| formula | symmetry | system | theory | remark | result |
|---|---|---|---|---|---|
| GeSbTe3 | R-3 | - | HSE06+D3 | - | calculated bandgap energy 0.59 eV |
| SbSeO | C2, No. 5 | 2D sheet, thickness of 2 layers | r²SCAN+D3(BJ) | - | electron affinity χ 3.61 eV |
| Co3Zn | R-3m | (10-10) surface, 4.3 Å film | DFT-PBEsol | - | N(E) within ~0.2 eV of EF 1.081 states/eV per atom; electron spin polarization in an energy window around EF -57.45 %; largest on-site spin moment 1.839 μ_B |
| MnCO3 | P2/c | (001) surface, 11.6 Å film | PET-OMat-S+D3(BJ) (machine-learned potential) | not the ground state | surface energy per unit area 0.58 J/m² |
| Sc₄GeSe₃ | I4/mmm, No. 139 | neutral Nᵢ center, periodic cell with 32 atoms | HSEsol | - | N(E) within ~0.4 eV of EF 0.288 states/eV per atom |
| Pb₃Se₂Te | P2/m, No. 10 | neutral V_{Pb} center (site 4 of 4), periodic cell with 24 atoms | DFT (r2SCAN) | - | calculated largest energy gap near the Fermi level 0.783 eV; calculated HOMO-LUMO energy gap ΔEHL 0.000 eV |
| Mo₂Ru₃Co₃ | P-6m2, No. 187 | neutral V_{Mo} center (site 1 of 2), periodic cell with 24 atoms | HSEsol | - | N(E) within ~0.4 eV of EF 0.511 states/eV per atom; electron spin polarization in an energy window around EF -7.56 %; net magnetic moment of the simulation cell (spin only) 16.03 μ_B; largest on-site spin moment 2.131 μ_B |
| TiTaIr₂ | P4/mmm, No. 123 | Mo_{Ta} center, on 1 of 8 sublattice sites | hybrid DFT (HSE06) | - | substitution energy 1.02 eV |